{"formula": "niobium disilicide (NbSi2)", "sg": "#180", "case": "randomly placed Nb vacancies, Nb-site fraction 37%, overall site fraction 12.2/100", "xc": "GGA-PBEsol", "smallest nearest-neighbour separation between niobium atoms [angstrom]": 3.02, "d_min(Nb–Si) [angstrom]": 2.48, "smallest nearest-neighbour separation between silicon atoms [angstrom]": 2.36}